First-principles data

According to rev-vdW-DF2, the reaction Al(N(CH3)2)(acac)* → Al(N(CH3)2)* + acac* on Al-terminated NiAl(100) (acac: acetylacetonate) has a Al-O distance in the transition state (breaking bond) of 2.71 Å, a magnitude of the transition state's imaginary frequency (rigid slab) of 53 cm-1, a net Bader charge on the adsorbate in the transition state of -2.30 e and a zero-point correction to the forward barrier of 0.00 eV.

At the rev-vdW-DF2 level, the reaction Al(acac)Cl* → AlCl* + acac* on Al/Cu-terminated η2-CuAl(001) (axes b < c < a) (acac: acetylacetonate) shows a Al-O distance in the transition state (breaking bond) of 3.40 Å, a magnitude of the transition state's imaginary frequency (rigid slab) of 19 cm-1, a net Bader charge on the adsorbate in the transition state of -0.92 e and a zero-point correction to the forward barrier of -0.03 eV.